DFT results

Compound & Symmetry & Case & Theory & Remark & Result \\
\hline
orthorhombic C4 Nb1 Ta1 V2 & Pmmm & - & r²SCAN & - & volume 10.2 Å3/atom \\
tetragonal Mo3 Nb5 & P4/mmm & - & HSE12s & - & volume 16.8 Å3/atom \\
orthorhombic Cd3 Mg2 Te6 Zn1 & C222 & - & PBEsol & - & calculated band gap 1.24 eV \\
WAs2 & C2/m & -1% biaxial strain in the (001) plane & r²SCAN & - & minimum optical phonon frequency ω_min at the Γ point (imaginary modes negative) 123.7 cm-1 \\
InAlO3 & R-3 & - & r²SCAN & without LO-TO splitting & ω_max(Γ) 694 cm-1 \\
orthorhombic Cu1 Si1 Sr2 & Amm2 & - & PBEsol & - & density of electronic states g(E) within roughly 0.2 eV on either side of the Fermi level 0.574 states/eV per atom; Fermi velocity averaged over the Fermi surface 3.508 10⁵ m/s; modulus of rigidity (Hill average) 20.03 GPa; VRH-averaged elastic modulus E 51.10 GPa; Drude plasma energy ħω_p averaged over directions 2.966 eV; directionally averaged resistivity–mean free path product 22.60 10⁻¹⁶ Ω m² \\
monoclinic C1 N2 Na2 & C2/m & - & PET-OMat-S (machine-learned potential) & - & volume 13.4 Å3/atom \\
tetragonal Ba1 Ir1 Rh1 Sn2 & I-4m2 & - & r²SCAN & - & volume 24.2 Å3/atom \\
monoclinic Ag1 B1 Ba1 Se3 & C2/m & external pressure of 6 GPa & SG4 & - & volume 21.4 Å3/atom \\
cubic Ru1 W3 & Fm-3m & - & r2SCAN+rVV10 & - & volume 15.4 Å3/atom \\
monoclinic Au2 Hg1 S1 Se3 Si1 & Cm & - & HSE06 & - & minimum optical phonon frequency ω_min at the Γ point (imaginary modes negative) 15.54 cm-1 \\
K2PbSnP2 & P3m1 & - & r²SCAN & - & direction-averaged hole mass m_h (harmonic mean) 0.465 m₀ \\
orthorhombic Cd1 Hg3 S2 Te2 & Amm2 & - & r²SCAN & - & formation enthalpy -0.30 eV atom⁻¹ \\
Ag2ZnSiS4 & I-4 & - & LDA & - & direction-averaged hole mass m_h (harmonic mean) 0.859 m₀ \\
tetragonal Mo1 O4 Zn1 & I41/a & external pressure of 4 GPa & HSE06 & - & minimum optical phonon frequency ω_min at the Γ point (imaginary modes negative) -41.78 cm-1 \\
rhombohedral Mo2 N1 & R-3m & external pressure of 8 GPa & PBEsol & - & minimum optical phonon frequency ω_min at the Γ point (imaginary modes negative) 147.7 cm-1 \\